transition-state theory on r²SCAN+rVV10 run on amorphous SiO2 with 4.1 Si-CH3 per nm², etch step (*O)3Si(CH3) + HF(g) + HF(g) → (*O)2SiF(CH3) + *OH + HF(g) (HF breaking the Si-O back bond, with a second HF as the proton's relay), at the Si that starts bonded to O at 1.61, O at 1.64, O at 1.66 and C at 1.84 Å, whose 1.66 Å bond breaks, 1.45 nm² cell (remark: this method missed its lab check on barriers; may include the release of crowding strain; one patch of a glass that a learned potential made; one site of one small amorphous model) finished: log10 of the rate constant of crossing the barrier in s⁻¹ (from the adsorbed state, 25 °C) = -5.4, log10 of the rate constant of crossing the barrier in s⁻¹ (from the adsorbed state, 250 °C) = 1.6, log10 of the rate constant of crossing the barrier in s⁻¹ (from the adsorbed state, 600 °C) = 5.1
transition-state theory on RPBE//r²SCAN+rVV10 run on otherwise clean Si(001)-2×1 at ε∥ = +1.5%, reaction H* + H* → H2(g) (recombinative desorption) at neighbouring atoms of two dimers in one row (Si-H and Si-H), periodic surface cell, 2.44 nm² (remark: r2SCAN+rVV10 missed its lab check on barriers; a bare dimer is flat rather than buckled in some state; on this stretched face a flat dimer may be lower) finished: log10 of the rate constant of crossing the barrier in s⁻¹ (400 °C) = -1.2, log10 of the rate constant of crossing the barrier in s⁻¹ (600 °C) = 2.3, log10 of the rate constant of crossing the barrier in s⁻¹ (800 °C) = 4.5, log10 of the rate constant of crossing the barrier in s⁻¹ (1000 °C) = 6.0
transition-state theory on ωB97M-V//r²SCAN+rVV10 run on H-terminated Si(001)-(2×1) except at the reaction site, reaction SiH2Cl* + H* → SiH2* + HCl(g) (elimination from an adsorbed fragment; the group's Cl leaves with the other site's H, and its Si atom bonds to that site) at neighbouring atoms of two dimers in one row (Ge-SiH2Cl and Ge-H), periodic surface cell, 2.36 nm² (remark: not checked against measurements) finished: log10 of the rate constant of crossing the barrier in s⁻¹ (from the start of the path, 400 °C) = -9.3, log10 of the rate constant of crossing the barrier in s⁻¹ (from the start of the path, 600 °C) = -4.1, log10 of the rate constant of crossing the barrier in s⁻¹ (from the start of the path, 800 °C) = -0.9, log10 of the rate constant of crossing the barrier in s⁻¹ (from the start of the path, 1000 °C) = 1.4
transition-state theory on ωB97M-V//r²SCAN+rVV10 run on amorphous Si3N4 with 4.3 NH2 and 4.3 NH per nm², reaction N-H* + HfCl4 → N-HfCl3* + HCl (first ligand exchange), periodic surface cell, 1.16 nm² (remark: r2SCAN+rVV10 missed its lab check on barriers; a lower path may exist; its edge-sharing tetrahedra may be unusually reactive; one patch of a glass that a learned potential made; the products lie above the transition state) finished: log10 of the rate constant of crossing the barrier in s⁻¹ (from the adsorbed state, 100 °C) = -2.0, log10 of the rate constant of crossing the barrier in s⁻¹ (from the adsorbed state, 200 °C) = 1.3, log10 of the rate constant of crossing the barrier in s⁻¹ (from the adsorbed state, 300 °C) = 3.5, log10 of the rate constant of crossing the barrier in s⁻¹ (from the adsorbed state, 400 °C) = 5.0